First-principles data

Task: estimate the PBEsol on HSE06 geometries result for interstitial H (charge -1; 4.2 Å into the orthorhombic Hf0.5Zr0.5O2 from the interface; nearest its centre are H at 0.0 Å, Zr at 1.9 Å and Hf at 2.0 Å) in a stack of o-phase Hf0.5Zr0.5O2(100) on an amorphous SiO2 layer (remark: atoms' shifts narrowly missed their lab check; one small model of the interface; the alloy is an ordered stand-in).
Answer: defect-induced initial-state O 1s core-level shift for one atom 3.4 Å from the defect center -0.13 eV and defect-induced initial-state O 1s core-level shift for one atom 3.6 Å from the defect center -0.22 eV